Compound	Symmetry	Theory	G [GPa]	E-modulus [GPa]
Ti₄GaGe₃Te₄	P-42m	r2SCAN	44	110
Sm2Ge2O7	Fd-3m	r2SCAN+rVV10	116	296
VMnCa₂O₆	P2₁/c	r2SCAN	103	262
PbCa₂Li₆O₆	R-3	r2SCAN	61	151
PbPtTeO6	P-31c	r2SCAN	46	121
BaC6	P63/mmc	r2SCAN	95	235
Ta₅Si₃B	P6₃/mcm	r2SCAN	146	362
Fe₃NiO₆	P1	r2SCAN+U	87	227
MgPt2Te2	R-3m	r2SCAN	35	93
Cu₄MgSc	F-43m	r2SCAN	56	145
TiNb2Si6	C222	r2SCAN	145	340
NdAgTi2O6	Pmc21	r2SCAN	70	184
Sb₅Te	C2/m	r2SCAN+D4	15	37
Al₃Ga₃₂CdN₃₆	P3	r2SCAN	102	261
CsAgHfSe2S	Pnma	r2SCAN+rVV10	21	53
In₈AsP₇	Pm	r2SCAN+rVV10	33	85